Formula & Symmetry & Functional & Remark & Result \\
\hline
monoclinic CoNi$_5$ & #12 & EAM (force field) & - & average volume per atom 10.9 Å³/atom \\
rhombohedral Cd$_5$Hg$_2$Se$_7$ & #160 & PET-MAD-S 1.6 (machine-learned potential) & without LO-TO splitting & highest-frequency Γ mode without LO–TO splitting 192 cm^-1 \\
tetragonal ScPt$_2$Hg & #123 & LAK & - & average volume per atom 18.3 Å³/atom \\
monoclinic CoAl$_2$Ga$_2$ & #12 & DFT (r2SCAN) & - & near-Fermi-level density of states (DOS, window half-width ≈ 0.2 eV) 0.329 states/eV per atom \\